Computed values

Crystal; Symmetry; System; Theory; Remark; Result
Mn2Ni4Zn3; C2/m; (001) surface, 22.1 Å film; r2SCAN; -; calculated VBM–CBM gap 0.00 eV
VTi; P4/nmm; -; PBEsol; -; average volume per atom 14.8 Å^3/atom
AlPtMnTi; F-43m; (1 1 0) surface plane, film 6.3 angstroms in thickness; r2SCAN+rVV10; -; calculated VBM–CBM gap 0.00 eV
BiSb5SeTe8; Cm; atomically thin sheet, 1-layer slab; LDA; -; average electron effective mass 0.10 mₑ
NpOSe; P4/nmm; Sb-on-Se substitution, 1 in every 8 substituted; PBEsol+SOC; -; "total spin magnetic moment of the cell 20.95 μB; largest single-site spin moment (m_max) 2.834 μB; maximum absolute m_orb over all atomic sites 2.541 μB"
Al3ZrHf; C2; -; r2SCAN; -; calculated VBM–CBM gap 0.00 eV
Ag2GeSTe2; Cmc21; -; PET-OMAD-S (machine-learned potential); -; lowest zone-center optical phonon frequency (negative if imaginary) 29.54 cm-1
Sr3Fe3Si2NbO14; P321; Sb-on-Si substitution, 1 in every 6 substituted; BEEF-vdW; not the ground state; "total spin magnetic moment of the cell 44 μB; largest single-site spin moment (m_max) 3.914 μB"
In2Zn2O5; R3m; N-on-O substitution (site 5 of 5), 1 in every 20 substituted; PBEsol; -; "total spin magnetic moment of the cell 1 μB; largest single-site spin moment (m_max) 0.454 μB"
Pd2B; Pnnm; (0 1 0) surface plane, film 7.6 angstroms in thickness; HSE06; doubtful: it includes the strain energy of another functional's geometry; surface energy σ 1.64 J/m^2
Ag4AuBa5; P4/mmm; neutral Ba vacancy (site 1 of 3), 40-atom simulation cell; r2SCAN; -; average DOS within approximately ±0.4 eV of the Fermi level 0.768 states/eV per atom
CsCl2; C2/m; (0 1 0) surface plane, film 9.4 angstroms in thickness; HSE03; -; calculated VBM–CBM gap 2.70 eV
Cu3AsSe4; Pmn21; neutral Cu-on-As antisite, 32-atom simulation cell; r2SCAN; -; average DOS within approximately ±0.4 eV of the Fermi level 0.475 states/eV per atom
Ni3IrB2; C2/m; (0 0 1) surface plane, film 12.0 angstroms in thickness; r2SCAN; -; calculated VBM–CBM gap 0.00 eV
AlRu2Ti; P4/mmm; -; r2SCAN; -; "lattice parameter a 3.035 Å; lattice parameter c 6.024 Å; ρ_calc 8.287 g/cm^3; ⟨d_NN⟩ 2.616 Å; shortest interatomic distance 2.610 Å"
Pd2Si; Fm-3m; (110) surface, 12.0 Å film; HSE06; doubtful: it includes the strain energy of another functional's geometry; surface energy σ 1.07 J/m^2
magnesium germanide; P4/nmm; Pb-on-Mg substitution (12-fold site), 1 in every 16 substituted; HSE06; -; substitution energy 1.29 eV
ZrSeTe; -; As-on-Se substitution in a sheet, 1 in every 12 substituted; r2SCAN; doubtful; substitution energy 1.44 eV
Sr2SnO4; Cmce; As substituting for O (4-fold site), 1 in 16; r2SCAN; -; "total spin magnetic moment of the cell 1 μB; largest single-site spin moment (m_max) 0.263 μB"
Sc4RuZnGa2; R-3m; (10-10) surface, 5.3 Å film; HSE06; doubtful: it includes the strain energy of another functional's geometry; surface energy σ 1.63 J/m^2
TiSiGe; Fdd2; -; PBEsol; -; average DOS within approximately ±0.4 eV of the Fermi level 0.370 states/eV per atom
AlCuNb; I4mm; (1 1 0) surface plane, film 8.1 angstroms in thickness; PBEsol; -; E_vac − E_F 4.33 eV
Ag5Pd2La4; P2/m; (1 0 0) surface plane, film 14.8 angstroms in thickness; r2SCAN; -; E_vac − E_F 3.50 eV
AlScLu2O6; C2/m; Ti-on-Sc substitution, 1 in every 4 substituted; HSE06; -; substitution energy 1.38 eV
Mo2Sb3; C2/m; -; MACE-MPA-0 (machine-learned potential); without LO-TO splitting; highest optical phonon frequency at Γ 233 cm-1
CoMnGe; P31m; neutral Co vacancy, relative to the pure elements, supercell of 27 atoms; vdW-DF2; doubtful: it includes the strain energy of another functional's geometry; formation enthalpy -0.70 eV
niobium; -; -; AM05; -; average DOS within approximately ±0.4 eV of the Fermi level 1.472 states/eV per atom
Cu2C3S3; P-1; B-on-C substitution (site 3 of 3), 1 in every 12 substituted; PBEsol; -; substitution energy -0.14 eV
CdZn5Mg2Se8; I-4m2; widely separated impurity pair; r2SCAN0; doubtful: it includes the strain energy of another functional's geometry; pair interaction energy E_int (negative values indicate attraction) -0.031 eV
CeSiO4; I41/amd; (110) surface, 4.9 Å film; MACE-MPA-0 (machine-learned potential); -; surface energy σ 0.86 J/m^2
W3Mo2S6Se4; Cm; -; r2SCAN+rVV10; doubtful: it includes the strain energy of another functional's geometry; ΔE_f -0.87 eV/atom
stannite silver zinc tin sulfide; -; Ta-on-Sn substitution, 1 in every 4 substituted; SOGGA; doubtful; "total spin magnetic moment of the cell 0.482 μB; largest single-site spin moment (m_max) 0.258 μB"